Calculated properties

Within Eliashberg theory (on r²SCAN's linear response, with PBEsol's spin-orbit correction), LiAgSb [F-43m] (spin-orbit: if heavy) is found to have a clean-limit coherence length (r2SCAN, with any SOC correction) of 2167 nm and a λ⟨ω²⟩ (r2SCAN, with any SOC correction) of 110 meV².